First-principles data

| Crystal | Symmetry | Method | Magnetic moment [μB per atom] |
|---|---|---|---|
| Na₃NbSe₄ | P4̄3m, no. 215 | PBE | 0.00 |
| SrLaRu₄As₄ | Cmmm, no. 65 | r²SCAN | 0.00 |
| ThNi₉Si₄ | Ima2, no. 46 | r²SCAN | 0.00 |
| CaLa₃C₆ | R3c, no. 161 | r²SCAN | 0.00 |